Computed values

## Ti substituting for Al at the (101)[010] symmetric tilt grain boundary in θ-CuAl2, substituting for Al 2.4 Å from the boundary plane, one solute atom per 0.92 nm²
r2SCAN results
remark: not checked against measurements; a lower structure of the clean boundary exists
impurity segregation energy with respect to a substitutional lattice site in bulk CuAl2 (negative if bound): -0.09 eV